formula  space group  system  functional  remark  E_surf [J/m²]  measured
AgCuAl3(11-20) surface  P3m1, trigonal  slab thickness = 6.3 Å  PET-MAD-S 1.6 (machine-learned potential)  -  1.02  -
xenotime YPO4(110) surface  I4_1/amd, tetragonal  slab thickness = 12.2 Å  r2SCAN+rVV10  -  1.24  -
ordered Hg0.5Zn0.5Te(11-20) surface  R3m, rhombohedral  slab thickness = 6.7 Å  PBE  doubtful: it includes the strain energy of another functional's geometry  0.21  -
beta-Ge3N4(0001) surface  -  slab thickness = 4.7 Å  PBE  -  2.00  -
rock-salt MnO  Fm-3m  (001) surface, 6.5 Å film  SevenNet-0 (machine-learned potential)  not the ground state  0.55  -
TiTaC2(10-10) surface  R-3m, rhombohedral  slab thickness = 5.4 Å  PET-OMAD-S (machine-learned potential)  -  4.12  -
CaMgGe(110) surface  F-43m, cubic  slab thickness = 14.4 Å  r2SCAN  -  0.79  -
zinc-blende GaSb  F-43m  (110) surface, 8.6 Å film  SCAN  doubtful: it includes the strain energy of another functional's geometry  0.58  -
ScGaAl2P4  P4/mmm  (110) surface, 5.2 Å film  SevenNet-0 (machine-learned potential)  -  0.45  -
InGaAsSb(11-20) surface  R3m, rhombohedral  slab thickness = 8.5 Å  PET-OMAD-S (machine-learned potential)  -  0.36  -
B27 TiSi(100) surface  -  slab thickness = 13.1 Å  PBE  -  2.31  -
B1 ZnO(110) surface  -  slab thickness = 9.2 Å  PBE  -  1.36  -
AlB2-type VB2  P6/mmm  (11-20) surface, 4.5 Å film  r2SCAN  doubtful: it includes the strain energy of another functional's geometry  3.41  -
Co2NiSi6  Immm  (100) surface, 3.8 Å film  PBE  -  1.52  -
Pt(001) surface  -  slab thickness = 6.0 Å  MEAM (force field)  -  2.27  Pt (Fm-3m): mean surface energy = 2.28 J/m² (solid at melting point)
ReSTe(001) surface  F-43m, cubic  slab thickness = 5.1 Å  RPBE  doubtful: it includes the strain energy of another functional's geometry  0.41  -
CdSb4(001) surface  P2_1/c, monoclinic  slab thickness = 9.1 Å  RPBE  doubtful: it includes the strain energy of another functional's geometry  0.24  -
LaIrP(110) surface  I4_1md, tetragonal  slab thickness = 7.3 Å  PET-OMAD-S (machine-learned potential)  -  1.14  -
LiInTe2(11-20) surface  P3m1, trigonal  slab thickness = 4.5 Å  PBEsol  -  0.23  -
MgZn2S2Se(100) surface  I-4m2, tetragonal  slab thickness = 6.0 Å  PET-OMat-S (machine-learned potential)  -  0.45  -
Ta2N(10-10) surface  P-3m1, trigonal  slab thickness = 5.4 Å  LDA  doubtful: it includes the strain energy of another functional's geometry  3.61  -
Ti2NCl  P-3m1  (10-10) surface, 5.3 Å film  PBE  doubtful: it includes the strain energy of another functional's geometry  0.16  -
chalcopyrite CuAlTe2(110) surface  -  slab thickness = 4.3 Å  PET-OMAD-S (machine-learned potential)  -  0.35  -
TiGe2O6(001) surface  C2, monoclinic  slab thickness = 11.7 Å  PBE  -  0.39  -
WMoGe2Si2  C2/m  (100) surface, 16.2 Å film  PET-MAD-S 1.6 (machine-learned potential)  -  1.64  -
AuAgZn2  Fm-3m  (110) surface, 8.8 Å film  PET-OMAD-S (machine-learned potential)  -  0.96  -
Ga2AlP2As(11-20) surface  P3m1, trigonal  slab thickness = 5.9 Å  PET-MAD-S 1.6 (machine-learned potential)  -  0.90  -
Co3Ni2Si10(001) surface  C2/m, monoclinic  slab thickness = 8.0 Å  r2SCAN  -  2.02  -
CoCu2(11-20) surface  P-3m1, trigonal  slab thickness = 3.7 Å  EAM (force field)  -  1.94  -
HfWO4  P21  (001) surface, 10.3 Å film  PBE  doubtful: it includes the strain energy of another functional's geometry  2.04  -
NaNO2  Imm2  (100) surface, 3.5 Å film  PBEsol  -  0.16  -
In3As2Sb  I-4m2  (100) surface, 6.6 Å film  PBEsol  -  0.53  -